Computed values

Formula & Symmetry & Case & Method & Remark & Work function [eV] \\
\hline
LaAgZn2 & Pnma & (001) surface, 10.2 Å film & HSE06 & - & 2.6 \\
BiO₂Sc₂ & I4/mmm & (101) surface, 7.0 Å film & HSE06 & doubtful: the k-mesh, or the interpolation on it, may be too coarse & 3.0 \\
AlLi₂Pt & F4̄3m & (110) surface, 8.5 Å film & r²SCAN & - & 3.9 \\
HfPd6Zn5 & Cmmm & (010) surface, 12.0 Å film & r²SCAN+SOC & - & 4.4 \\
Mg₄ScZn₅ & P4/mmm & (110) surface, 6.9 Å film & AM05 & doubtful: the cells may differ in a second way, such as a distortion that only some of them made, so their differences needn't come from the stated change & 3.3 \\
Au₅SrZn & - & slab model of the (100) surface, about 11 Å thick, with Pd for the outermost Au & HSE06 & - & 4.0 \\
Mg3HfPd4 & P4/mmm & (110) surface, 9.2 Å film & r²SCAN & - & 4.0 \\
Zn3Al & P4/mmm & (110) surface, 5.9 Å film & LDA & - & 4.6 \\
GaRhRuZr & F4̄3m & (110) surface, 4.4 Å film & SCAN+rVV10 & - & 4.3 \\
AlCrHfRu & F4̄3m & (110) surface, 15.4 Å film & mBEEF & - & 4.5 \\
Ga₂GeMn₂ & P3̄m1 & (101̄0) surface, 7.1 Å film & PBEsol & - & 4.4 \\
Nb8In & I4/mmm & (100) surface, 9.8 Å film & r²SCAN & - & 3.9 \\